| compound | case | method | remark | result |
|---|---|---|---|---|
| O vacancy with added F near the amorphous HfO2/amorphous SiO2 interface | d_int = 5.5 Å (in a-HfO2, from interface #1) | HISS | one site in one model; a lower structure may be missing; not checked against measurements | binding energy (positive if bound) relative to a free F atom (Fermi level at the VBM of amorphous HfO2) 2.75 eV; binding energy (positive if bound) relative to a free F atom (Fermi level at mid-gap of amorphous HfO2) 5.93 eV |
| Si-site C complexed with F in the vicinity of the interface between SiO2 and basal-plane 4H-SiC | 4H-SiC(0001) Si-face/SiO2, interface no. 1, 5.8 Å on the semiconductor side | DFT (r2SCAN) | one site in one model; not checked against measurements | binding energy (positive if bound) relative to a free F atom (charge +1 before and after) 1.49 eV; binding energy (positive if bound) relative to a free F atom (charge 0 before and after) -0.37 eV; binding energy (positive if bound) relative to a free F atom (Fermi level at mid-gap of 4H-SiC) -0.17 eV; binding energy (positive if bound) relative to a free F atom (Fermi level at the CBM of 4H-SiC) 0.98 eV |
| O vacancy with added F near the amorphous HfO2/amorphous Al2O3 interface | d_int = 5.0 Å (in a-Al2O3, from interface #1) | hybrid DFT (HSE06) | one site in one model; includes a wider rearrangement of the stack; an unsure charge correction; not checked against measurements | binding energy (positive if bound) relative to a free F atom (charge +1 before and after) 6.83 eV |
| Si_2Ge≡Ge• dangling bond with added F, near the SiO2/relaxed Si0.75Ge0.25(001) interface | Si0.75Ge0.25 side of interface 1, d = 0.9 Å | DFT (r2SCAN) | one site in one model; the site was built around H, so may be tight; a lower structure may be missing; the passivant doesn't stay bonded at the defect; the defect moves or rebonds away from this site; not checked against measurements | binding energy (positive if bound) relative to a free F atom (charge -1 before and after) 3.91 eV |
| F-decorated V_S near the interface between amorphous HfO2 and monolayer MoS2 | z = 1.5 Å into the MoS2 monolayer, with z = 0 at interface 1 | r2SCAN+rVV10 | one site in one model; not checked against measurements | binding energy (positive if bound) relative to a free F atom (charge 0 before and after) 4.53 eV; binding energy (positive if bound) relative to a free F atom (charge -2 before and after) 3.66 eV; binding energy (positive if bound) relative to a free F atom (Fermi level at the VBM of monolayer MoS2) 5.69 eV; binding energy (positive if bound) relative to a free F atom (Fermi level at mid-gap of monolayer MoS2) 4.83 eV |
| nitrogen substituting for oxygen together with added fluorine near the amorphous SiO2/amorphous InGaZnO4 interface | d_int = 6.5 Å (in a-InGaZnO4, from interface #1) | HISS | one site in one model; includes a wider rearrangement of the stack; a lower state of another sort isn't counted; an unsure charge correction; not checked against measurements | binding energy (positive if bound) relative to a free F atom (charge +5 before and after) 0.22 eV |
| O vacancy with added F near the Al2O3/In0.5Ga0.5As(110) interface | distance to interface 1: 0.3 Å, in the a-Al2O3 that adjoins the (110)-oriented top surface of In0.5Ga0.5As there | DFT (r2SCAN) | one site in one model; includes a wider rearrangement of the stack; the carrier is trapped on other atoms nearby; not checked against measurements | binding energy (positive if bound) relative to a free F atom (charge +1 before and after) 4.83 eV |
| regular Sn-Al bond with added F near the interface of amorphous Al2O3 on SnO(001) | SnO side of interface 1, d = 0.7 Å | HISS | one site in one model; the passivant doesn't stay bonded at the defect; not checked against measurements | binding energy (positive if bound) relative to a free F atom (Fermi level at the VBM of SnO) 4.08 eV; binding energy (positive if bound) relative to a free F atom (Fermi level at mid-gap of SnO) 4.28 eV; binding energy (positive if bound) relative to a free F atom (Fermi level at the CBM of SnO) 4.48 eV |
| an In dangling bond (backed by two As and one O) with added F near the interface of Al2O3 on In-terminated InAs(001) | 0.5 Å into the InAs from interface 2, the lower cation-terminated (001) face of InAs against Al2O3 | DFT (r2SCAN) | one site in one model; the site was built around H, so may be tight; a lower structure may be missing; the passivant also bonds to other atoms; includes a wider rearrangement of the stack; not checked against measurements | binding energy (positive if bound) relative to a free F atom (charge 0 before and after) 5.01 eV |
| F-containing O vacancy near the interface of Al2O3 on an As-terminated GaAs(001) surface | depth 1.8 Å into a-Al2O3 above interface 1, the upper GaAs(001) face with As termination | DFT (r2SCAN) | one site in one model; includes a wider rearrangement of the stack; its depth differs with its charge; not checked against measurements | binding energy (positive if bound) relative to a free F atom (charge -1 before and after) 6.49 eV; binding energy (positive if bound) relative to a free F atom (Fermi level at mid-gap of GaAs) 5.68 eV; binding energy (positive if bound) relative to a free F atom (Fermi level at the CBM of GaAs) 6.11 eV |
| regular Si-Si bond with added F near the interface of SiO2 on relaxed Si0.5Ge0.5(001) | Si0.5Ge0.5 side of interface 2, d = 0.7 Å | DFT (r2SCAN) | one site in one model; the passivant doesn't stay bonded at the defect; not checked against measurements | binding energy (positive if bound) relative to a free F atom (Fermi level at mid-gap of Si0.5Ge0.5) 3.99 eV; binding energy (positive if bound) relative to a free F atom (Fermi level at the CBM of Si0.5Ge0.5) 4.29 eV |
| O vacancy with added F near the amorphous ZrO2/amorphous Al2O3 interface | d_int = 0.1 Å (in a-Al2O3, from interface #1) | DFT (r2SCAN) | one site in one model; the defect moves or rebonds away from this site; includes a wider rearrangement of the stack; not checked against measurements | binding energy (positive if bound) relative to a free F atom (charge +1 before and after) 5.84 eV |
| O vacancy with added F near the Al2O3/GaN(0001) interface | 1.1 Å into amorphous Al2O3 from interface 1 (Ga face, (0001), of GaN) | HISS | one site in one model; includes a wider rearrangement of the stack; not checked against measurements | binding energy (positive if bound) relative to a free F atom (charge +1 before and after) 6.61 eV |
| carbon substituting for oxygen together with added fluorine near the amorphous HfO2/amorphous InGaZnO4 interface | d_int = 6.1 Å (in a-InGaZnO4, from interface #1) | DFT (r2SCAN) | one site in one model; includes a wider rearrangement of the stack; an unsure charge correction; not checked against measurements | binding energy (positive if bound) relative to a free F atom (charge +4 before and after) 2.00 eV; binding energy (positive if bound) relative to a free F atom (Fermi level at the VBM of amorphous InGaZnO4) 3.39 eV; binding energy (positive if bound) relative to a free F atom (Fermi level at mid-gap of amorphous InGaZnO4) 4.14 eV; binding energy (positive if bound) relative to a free F atom (Fermi level at the CBM of amorphous InGaZnO4) 4.90 eV |
| F-decorated V_P near the interface of In0.5Ga0.5As grown pseudomorphically on InP(001) | InP side of interface 1, d = 2.3 Å | DFT (r2SCAN) | one site in one model; includes a wider rearrangement of the stack; not checked against measurements | binding energy (positive if bound) relative to a free F atom (charge 0 before and after) 5.28 eV; binding energy (positive if bound) relative to a free F atom (Fermi level at mid-gap of In0.5Ga0.5As) 4.98 eV; binding energy (positive if bound) relative to a free F atom (Fermi level at the CBM of In0.5Ga0.5As) 5.08 eV |
| F-decorated V_O near the interface between amorphous Al2O3 and monolayer WSe2 | d_int = 1.7 Å (in a-Al2O3, from interface #1) | HSE06+D3(BJ) | one site in one model; includes a wider rearrangement of the stack; not checked against measurements | binding energy (positive if bound) relative to a free F atom (Fermi level at the CBM of monolayer WSe2) 5.26 eV |